Simulation summary

Formula & Space group & Case & Method & Remark & Result \\
\hline
gas-phase dissociative electron attachment e⁻ + Mo(NtBu)2H2 → Mo(NtBu)H2 + NtBu⁻ & - & - & r²SCAN-D4//ωB97X-D3(BJ) & not checked against measurements; the double hybrid and the other functionals disagree & thermochemical onset at 0 K 4.78 eV \\
Ru(CH₂CHCHCH₂) + O → Ru(CH₂CHCHCH) + OH reaction with all species adsorbed on Ru(0001) & - & - & rev-vdW-DF2 & this method puts whole depositions too far uphill & ΔrE for separately adsorbed species 0.45 eV \\
ScAl & No. 221 & hydrogen in an interstitial position, H₂ partial pressure of 1 bar, provided no compound precipitates & PBEsol on rescaled r²SCAN geometries & not checked against measurements & log10 of the equilibrium concentration of dissolved H in atoms per host atom at 100 °C -3.8; log10 of the equilibrium concentration of dissolved H in atoms per host atom at 400 °C -3.5; log10 of the equilibrium concentration of dissolved H in atoms per host atom at 800 °C -3.3 \\
the Mo-terminated A15 Mo3Al(001) / 2.7 O atoms per nm² / AlMo2-terminated A15 Mo3Al(001) junction & - & listed from the bottom up, close-packed rows parallel & LAK + Landauer transport & the same calculation in r2SCAN missed its lab check on sharp joins of pure metals; an idealized interface & resistance-area product 1.29 fΩ m²; mean electron reflection probability 42.9 %; area-normalized Landauer conductance 0.3318 ×10¹⁵ S/m² \\
gas-phase reaction W(nPr)F5 → WF5 + nPr & - & - & a collision-limit estimate on PBE0-D3(BJ) & not checked against measurements & log10 of the upper limit to the high-pressure-limit rate constant (s⁻¹) at 200 °C -0.2; log10 of the upper limit to the high-pressure-limit rate constant (s⁻¹) at 300 °C 3.4; log10 of the upper limit to the high-pressure-limit rate constant (s⁻¹) at 400 °C 6.0 \\
clean AlAs(110) & - & band of the bend of AsH bonded to three Al (the lower in wavenumber of 2 such; one mode per cell) at the reacting site after the step AsH2C(CH3)3(g) → AsHC(CH3)3* + H* (at two bonded surface atoms (bare Al and bare As)), 1.4 nm² supercell & r²SCAN+rVV10 & the product may have lower forms & harm. freq. 528 cm^-1; ω_harm (D in place of H) 376 cm^-1 \\
amorphous TiO2 with 4.1 OH per nm² & - & reaction [C5H13O2Si]* + Ru(tmm)(CO)3 → [C5H13O2Si]Ru(tmm)(CO)2* + CO (Ru(tmm)(CO)3 = tricarbonyl(trimethylenemethane)ruthenium) at a full inhibitor layer of trimethoxy(propyl)silane (bound by Si(nPr)(OMe)3 + H* → SiC5H13O2* + CH4O; 2.0 per nm²), 1.46 nm² cell, gas at 10 Pa & transition-state theory on optB88-vdW//r²SCAN+rVV10 & not checked against measurements; an unconfirmed saddle; one patch of a glass that a learned potential made; with estimated vibrations & Arrhenius activation energy for reaction from the adsorbed state (250 °C) 1.58 eV; log10(k/s⁻¹) from the adsorbed state at 250 °C -2.5; log kb (base 10, backward reaction, s⁻¹) at 250 °C 9.7; log10 of the reaction probability at 250 °C -12.7 \\
gas-phase addition reaction of MoOCl₄ with HCl giving Mo(OH)Cl₅ & - & - & ωB97M-V//ωB97X-D3(BJ) & - & Eckart tunnelling factor κ at 100 °C for the highest TS 2.6; Eckart tunnelling factor κ at 200 °C for the highest TS 1.8; Eckart tunnelling factor κ at 300 °C for the highest TS 1.5; Eckart tunnelling factor κ at 400 °C for the highest TS 1.3 \\